Calculated properties

At the r2SCAN level, AlInB<sub>8</sub>P<sub>6</sub>Sb<sub>4</sub> (space group Pm) (remark: doubtful: it includes the strain energy of another functional's geometry) shows a mixing enthalpy with respect to R3m InB<sub>4</sub>P<sub>3</sub>Sb<sub>2</sub> and R3m AlB<sub>4</sub>P<sub>3</sub>Sb<sub>2</sub> of -2.556 meV/atom.